With r2SCAN+rVV10, we obtain for Pb2TeSe [R-3m] a volume of 31.4 Å3/atom.